First-principles data

Crystal & Symmetry & System & Functional & Result & lab value \\
\hline
hexagonal HgO & #152 & - & DFT-LDA & calculated widest gap near the Fermi level 0.374 eV; calculated gap between filled and empty levels 0.374 eV & HgO (Pnma): band gap = 2.21 eV (300 K) \\
H$_2$CuSO$_5$ & #2 & N$_{O}$ (site 2 of 5), doped with 10% nitrogen & r2SCAN0 & calculated widest gap near the Fermi level 2.437 eV; calculated gap between filled and empty levels 2.307 eV; net spin moment of the cell 1 μB; largest spin moment on one atom 0.808 μB & - \\